First-principles data

formula & space group & case & theory & remark & loss of lattice thermal conductivity (LTC) at 300 K [%] & extra thermal resistivity at T = 300 K [m K/kW] \\
\hline
diamond (carbon) & - & substitutional O dopant (O$_{C}$), charge -1, 1 unpaired electron, no free-carrier scattering, 1e20 defects/cm³ & PBEsol (partly with r2SCAN force constants) + T-matrix and Boltzmann transport & the same calculation in r2SCAN missed its lab check on dopants that give free carriers; leaves out scattering by the defect's spin or reorientation; rough, as its spin state depends on the k-points & 72 & 1.1 \\
zinc-blende GaAs & F-43m & Te on As's site, charge +1, no free-carrier scattering, 1e20 defects/cm³ & r2SCAN + T-matrix and Boltzmann transport & this method missed its lab check on dopants that give free carriers; the defect's scattering is probably a little low & 24 & 7.4 \\
aluminium arsenide & - & Fe interstitial (Fe$_{i}$), neutral, 2 unpaired electrons, 1e20 defects/cm³ & PBEsol (partly with r2SCAN force constants) + T-matrix and Boltzmann transport & the same calculation in r2SCAN missed its lab check; leaves out scattering by the defect's spin or reorientation & 45 & 12 \\
α-aluminum(III) oxide & R$\bar{3}$c & aluminum monovacancy (V_Al), charge -3, no free-carrier scattering, 1e20 defects/cm³, averaged over directions & PBEsol (partly with r2SCAN force constants) + T-matrix and Boltzmann transport & the same calculation in r2SCAN missed its lab check on dopants that give free carriers; the defect's scattering is probably a little low; the change in the bonds probably reaches beyond the atoms calculated; a lower structure may have been missed; this charge state may not be the stable one & 24 & 8.7 \\
magnesium monoxide & - & Co atom occupying a Mg lattice site (Co$_{Mg}$), charge +1, no free-carrier scattering, 1e20 defects/cm³ & PBEsol (partly with r2SCAN force constants) + T-matrix and Boltzmann transport & the same calculation in r2SCAN missed its lab check on dopants that give free carriers; the defect's scattering is probably a little low & 14 & 3.1 \\
4H-carborundum & P6$_{3}$mc & Sc atom occupying a C lattice site (Sc$_{C}$), 4H polytype, hexagonal (h) C site, charge +1, Sc relaxed off the site, like an interstitial beside a vacancy, no free-carrier scattering, 1e20 defects/cm³, averaged over directions & HSE06 (partly with r2SCAN force constants) + T-matrix and Boltzmann transport & the same calculation in r2SCAN missed its lab check on dopants that give free carriers; the defect's scattering is probably a little low; from a small supercell, whose images affect the defect strongly & 61 & 3.3 \\
indium monophosphide & - & Mo atom occupying an In lattice site (Mo$_{In}$), charge +1, 2 unpaired electrons, no free-carrier scattering, 1e20 defects/cm³ & r2SCAN + T-matrix and Boltzmann transport & this method missed its lab check on dopants that give free carriers; the defect's scattering is probably a little low; leaves out scattering by the defect's spin or reorientation & 43 & 12 \\
IGZO & R3m & Fe atom occupying a Zn lattice site (Fe$_{Zn}$), ordered model, charge +1, 5 unpaired electrons, no free-carrier scattering, 1e20 defects/cm³, averaged over directions & r2SCAN + T-matrix and Boltzmann transport & this method missed its lab check on dopants that give free carriers; the defect's scattering is probably a little low; leaves out scattering by the defect's spin or reorientation; the real, disordered material conducts heat much less well; probably a little high, from the phonon mesh & 4.1 & 1.7 \\
zinc-blende BP & F-43m & interstitial As, charge -1, no free-carrier scattering, 1e20 defects/cm³ & PBEsol (partly with r2SCAN force constants) + T-matrix and Boltzmann transport & the same calculation in r2SCAN missed its lab check on dopants that give free carriers; from a small supercell, whose images affect the defect strongly & 74 & 5.8 \\
indium monoarsenide & - & Mg atom occupying an In lattice site (Mg$_{In}$), charge -1, no free-carrier scattering, 1e20 defects/cm³ & PBEsol (partly with r2SCAN force constants) + T-matrix and Boltzmann transport & the same calculation in r2SCAN missed its lab check on dopants that give free carriers; the defect's scattering is probably a little low; the change in the bonds probably reaches beyond the atoms calculated; the host's gap nearly or wholly closes in this functional & 29 & 19 \\
gallium mononitride & - & Ag atom occupying a Ga lattice site (Ag$_{Ga}$), charge -2, no free-carrier scattering, 1e20 defects/cm³, averaged over directions & r2SCAN + T-matrix and Boltzmann transport & this method missed its lab check on dopants that give free carriers; the defect's scattering is probably a little low & 62 & 6.8 \\
zincblende Ge$_{0.5}$Si$_{0.5}$ & F$\bar{4}$3m & Se atom occupying a Ge lattice site (Se$_{Ge}$), ordered model, charge +1, 1 unpaired electron, no free-carrier scattering, 1e20 defects/cm³ & r2SCAN + T-matrix and Boltzmann transport & this method missed its lab check on dopants that give free carriers; leaves out scattering by the defect's spin or reorientation; the real, disordered material conducts heat much less well & 69 & 18 \\
beta-Ga2O3 & C2/m & interstitial Li, charge +1, no free-carrier scattering, 1e20 defects/cm³, averaged over directions & HSE06 (partly with r2SCAN force constants) + T-matrix and Boltzmann transport & the same calculation in r2SCAN missed its lab check on dopants that give free carriers; the defect's scattering is probably a little low; probably a little high, from the phonon mesh & 11 & 7.5 \\
germanium & - & substitutional Be dopant (Be$_{Ge}$), charge -2, no free-carrier scattering, 1e20 defects/cm³ & HSE06 (partly with r2SCAN force constants) + T-matrix and Boltzmann transport & the same calculation in r2SCAN missed its lab check on dopants that give free carriers; from a small supercell, whose images affect the defect strongly & 22 & 4.3 \\
bixbyite diindium trioxide & - & Y atom occupying an In lattice site (Y$_{In}$), C2-symmetric In site, neutral, 1e20 defects/cm³ & HSE06 (partly with r2SCAN force constants) + T-matrix and Boltzmann transport & the same calculation in r2SCAN missed its lab check & 1.1 & 0.89 \\
cubic boron monoarsenide & - & W atom occupying a B lattice site (W$_{B}$), charge -1, W relaxed off the site, like an interstitial beside a vacancy, no free-carrier scattering, 1e20 defects/cm³ & PBEsol (partly with r2SCAN force constants) + T-matrix and Boltzmann transport & the same calculation in r2SCAN missed its lab check on dopants that give free carriers; rough, as its electronic state depends on the k-points; sensitive to a small gap between the defect's levels & 95 & 15 \\
elemental silicon & - & substitutional Ca dopant (Ca$_{Si}$), charge +1, 1 unpaired electron, Ca relaxed off the site, no free-carrier scattering, 1e20 defects/cm³ & r2SCAN + T-matrix and Boltzmann transport & this method missed its lab check on dopants that give free carriers; leaves out scattering by the defect's spin or reorientation; rough, as its spin state depends on the k-points; rough, as an atom is too loosely held to be harmonic; its structure depends on the supercell's size & 73 & 16 \\
aluminium nitride & - & P atom occupying a N lattice site (P$_{N}$), charge +1, 1 unpaired electron, no free-carrier scattering, 1e20 defects/cm³, averaged over directions & PBEsol (partly with r2SCAN force constants) + T-matrix and Boltzmann transport & the same calculation in r2SCAN missed its lab check on dopants that give free carriers; the defect's scattering is probably a little low; leaves out scattering by the defect's spin or reorientation; sensitive to a small gap between the defect's levels & 70 & 7.6 \\